Computed values

| crystal | symmetry | system | experimental value | functional | remark | result |
|---|---|---|---|---|---|---|
| alpha-Zr | P63/mmc | +1% uniaxial strain along [0001] | - | EAM (force field) | without LO-TO splitting | highest zone-center phonon frequency 182 cm-1 |
| eta carbide (Fe2C) | - | (100) plane strained biaxially by +3%, remaining dimensions unchanged | unstrained Fe2C (ε): saturation moment per atom = 1.15 μB | DFT (LDA) | - | net magnetic moment 1.16 μB/atom |
| NiCoSe2 | P-3m1 | -1% (0001) biaxial strain | - | DFT-PBEsol | - | density of states within about 0.2 eV of the Fermi level 0.854 states/eV per atom; mean Fermi velocity 3.246 10⁵ m/s; energy relative to the unstrained cell 2.075 meV/atom; mean in-plane stress, positive in tension -2.166 GPa |
| Pb4IBr7 | Cm | - | - | PET-OMAD-S (machine-learned potential) | - | shear modulus (Hill average) 5.69 GPa; Young's modulus (Hill average) 15.31 GPa; Poisson's ratio (Hill average) 0.344; longitudinal speed of sound in a polycrystal 2.058 km/s; transverse speed of sound in a polycrystal 1.002 km/s; elastic Debye temperature 100.6 K |